## WMoO6 (Amm2), at 4.5 GPa
GGA-PBE results
static dielectric constant κ: 343

## orthorhombic AuIn2Sn2 (#41), under biaxial strain of +3% in the (001) plane
MACE-MPA-0 (machine-learned potential) results
E_strain: 5.940 meV per atom
average in-plane stress (tensile positive): 1.173 GPa

## rhombohedral Ge3Bi2Te6 (#160), under biaxial strain of +1.6% in the (0001) plane
rev-vdW-DF2 results
strain perpendicular to the (0001) plane: -1.586 %

## Al4As3Sb (P3m1)
GGA-PBEsol results
speed of sound (shear waves, polycrystal): 2.994 km s⁻¹
Debye temperature from elastic constants: 342.2 K